crystal  space group  case  lab value  theory  remark  result
AuGaBrI3  P1  -  -  DFT-LDA  -  hole mass (harmonic mean over directions) 0.527 m_e
CsMnBr₃  P6₃/mmc, no. 194  -2% (0001) biaxial strain  -  HISS  not the ground state; doubtful  hole mass (harmonic mean over directions) 0.871 m_e
LiFeBr2I2  C2  -  -  HSEsol  doubtful: the k-points may have missed a band edge, or a crossing of bands  hole mass (harmonic mean over directions) 2.912 m_e
Tl2PdF3Br  Amm2  -  -  vdW-DF-cx  doubtful  hole mass (harmonic mean over directions) 2.252 m_e
RbAu3S2  C2/m  -  -  EV93  doubtful  hole mass (harmonic mean over directions) 1.515 m_e
W₂TiS₅Te  Cm, no. 8  -  -  r²SCAN+rVV10  -  hole mass (harmonic mean over directions) 1.417 m_e
15R-SiC  -  under uniaxial strain of -1.6% in the [11̄00] direction  unstrained SiC (α, hexagonal, P63mc): hole mass 1 m_e  OFR2  -  hole mass (harmonic mean over directions) 0.677 m_e
LuInOSe₂  P4/nmm, no. 129  -  -  GGA-PBEsol  doubtful  hole mass (harmonic mean over directions) 0.864 m_e
Be2Cd3SSe4  I-4m2  +3% biaxial strain in the (001) plane, other dimensions held  -  OFR2  -  hole mass (harmonic mean over directions) 0.320 m_e
Pb₄H₆Cl₁₀Si₄  P1̄, no. 2  under uniaxial strain of -2.4% in the [100] direction  -  GLLB-SC  doubtful  hole mass (harmonic mean over directions) 6.591 m_e
Rb₂BaCd₂S₄  C2/m, no. 12  -  -  HSE  doubtful  hole mass (harmonic mean over directions) 1.319 m_e
ferroelectric LiTaO₃  -  under uniaxial strain of -1% in the [11̄00] direction  -  TASK  -  hole mass (harmonic mean over directions) 2.354 m_e
dry ice (CO₂)  -  at 2 GPa  -  r²SCAN+D4  doubtful  hole mass (harmonic mean over directions) 3.404 m_e
CaIrO3-type Al2O3  Cmcm  at 1.5 GPa  -  GLLB-SC  -  hole mass (harmonic mean over directions) 1.094 m_e
AgRhGeS4  Imma  -  -  r²SCAN  -  hole mass (harmonic mean over directions) 0.629 m_e; median energy of the optical transitions 3.776 eV
massicot (PbO)  -  under uniaxial strain of -0.8% in the [001] direction  -  DFT-LDA  doubtful  hole mass (harmonic mean over directions) 5.896 m_e
CSe₂  P4₂/mnm, no. 136  at 3 GPa  -  r²SCAN+D3(BJ)  doubtful  hole mass (harmonic mean over directions) 0.538 m_e
BiPb₂TaO₆  I4/m, no. 87  -  -  r²SCAN  -  hole mass (harmonic mean over directions) 0.449 m_e
KNaBeGeCl₆  R3, no. 146  +2% (0001) biaxial strain  -  GGA-PBEsol  doubtful  hole mass (harmonic mean over directions) 4.430 m_e
AgSc4AlSe8  P-42m  +1.2% uniaxial strain along [100]  -  r²SCAN  -  hole mass (harmonic mean over directions) 1.206 m_e; energy relative to the unstrained cell 0.212 meV/atom; uniaxial stress, positive in tension 0.217 GPa
Cs2In3I2Br3  C2/m  -  -  DFT-LDA  -  hole mass (harmonic mean over directions) 0.754 m_e
Li₃NbS₂Se₂  Cmm2, no. 35  -  -  SCAN  doubtful  hole mass (harmonic mean over directions) 1.908 m_e
Sr3Ca3HfO8  C2/m  -2% uniaxial strain along [001]  -  r²SCAN  doubtful  hole mass (harmonic mean over directions) 1.203 m_e
LuCr₂AlO₆  R3, no. 146  -  -  GGA-PBEsol  doubtful  hole mass (harmonic mean over directions) 4.129 m_e
C₁₂H₆N₂O₂S  P2₁/c, no. 14  at 6 GPa  -  rVV10  doubtful: the cell isn't fully relaxed  hole mass (harmonic mean over directions) 2.381 m_e
CdZn₄S₂Te₃  Cm, no. 8  -  -  GGA-PBEsol  doubtful  hole mass (harmonic mean over directions) 0.206 m_e
SrNb₂O₆  P3̄1m, no. 162  -0.8% (0001) biaxial strain  -  vdW-DF2  doubtful  hole mass (harmonic mean over directions) 3.506 m_e
C10F4N4S4  P21/c  -  -  r²SCAN+D3(BJ)  doubtful  hole mass (harmonic mean over directions) 2.148 m_e
Cd₃Zn₂STe₄  Cm, no. 8  at 3 GPa  -  DFT-LDA  -  hole mass (harmonic mean over directions) 0.163 m_e
NaAu3ZrTe4  Imm2  -  -  vdW-DF3-opt2  doubtful: the gap is so narrow that the bands may be inverted  hole mass (harmonic mean over directions) 0.500 m_e
C₂₂H₃₂S₄  P1̄, no. 2  -  -  r²SCAN+D3(BJ)-ATM  -  hole mass (harmonic mean over directions) 2.108 m_e
CCl3F3Ge  C2/m  on the lattice of CCl3F3Si  -  DFT-LDA  -  hole mass (harmonic mean over directions) 2.151 m_e